First-principles data

| Crystal | Symmetry | System | Method | Remark | Result |
|---|---|---|---|---|---|
| Ba1 O4 Si1 Sr1 | P21/m, monoclinic | Vac_Sr^{×}, 28-atom cell | r2SCAN+D4 | - | net μ_spin per cell 2 Bohr magnetons; maximum local spin moment 0.553 Bohr magnetons |
| Co1 Mg6 Ni1 O8 | P4/mmm, tetragonal | Vac_Mg^{×} (site 3 of 3), 32-atom cell, from the pure elements | r2SCAN | doubtful | formation energy 6.3 eV |
| AuCoO2 | R-3m | - | r2SCAN+rVV10 | - | V/N 11 Å^3/atom |
| ordered YSc0.5In0.5N2 | Pmm2, orthorhombic | Al_In, 1 in 4 | HSE06 | - | theoretical largest Eg near the Fermi energy 1.754 eV; theoretical highest occupied to lowest unoccupied eigenvalue gap 1.754 eV |
| TaIr8 | I4/mmm | - | BLYP | - | average DOS within approximately ±0.2 eV of the Fermi level 0.910 states/eV per atom |
| ordered GaSe0.75S0.25 | Pmc21, orthorhombic | Br_Se (site 3 of 3), 1 in 12 | PBEsol+D3(BJ) | doubtful: it includes the strain energy of another functional's geometry | substitution energy 0.7 eV |
| Ag5 Au4 In1 | - | (100) slab, about 7 Å thick (on the ordered crystal's own axes), with Li for the outermost Ag | HSE06 | doubtful | average DOS within approximately ±0.2 eV of the Fermi level 0.200 states/eV per atom |
| MgHf2Ga9 | P4/mmm | - | r2SCAN | - | average DOS within approximately ±0.4 eV of the Fermi level 0.385 states/eV per atom |